Simulation summary

CH3CH2I* → CH2CH2I* + H* on Ru(0001) precovered with 5.9 CH3/nm², cell cross-section 1.02 nm^2
functional: harmonic transition-state theory on rev-vdW-DF2
remark: this method missed its lab check on clean surfaces' barriers; any barrier to entering the layer is left out; the saddle is mainly another motion than the bond's breaking; further bonds break past the saddle
log10 of the reactive sticking coefficient at 300 °C, neglecting site blocking by the layer: 0.0